[DFT (r2SCAN)] ruthenium in P6₃/mmc, #194, in compression along [2-1-10], other stresses relaxed: true compressive stress at 12% compression = 97.8 GPa